monoclinic zirconium(IV) oxide (space group No. 14), Cl–Ca complex (Cl$_{\mathrm{O}}$–Ca$_{\mathrm{Zr}}$), charge 0, spin 1/2, on the O site with 3 Zr at a mean 2.09 Å, about C1 symmetry, nucleus: Zr with 7 O at 2.06 to 2.24 Å, 2.22 Å from the atom with the most spin; hybrid DFT (HSE06) (remark: this charge is never the stable one); quadrupole coupling eQVzz/h of ⁹¹Zr -27.7 MHz; field-gradient asymmetry η 0.45; net spin on the atom (in its Voronoi cell) -0.010 electrons; net s spin on the atom (in its PAW sphere) -0.002 electrons; net d spin on the atom (in its PAW sphere) -0.008 electrons